DFT results

Task: estimate the r2SCAN+rVV10 result for the reaction P-O + HF → P-F + H-O of one molecule with one P-O bond in Si₂₈B₆P₄O₇₅ model of BPSG with three B and two P for every 14 Si (at one 1.56 Å bond picked as typical, with the attacked P bonded to 4 O, and the leaving O to 1 P and 1 Si at an angle of 134° to the bond, before the molecule comes) (remark: the glass is a bond-switching model).
Answer: Bader charge of the attacked P 3.76 e and Bader charge of the leaving O -1.60 e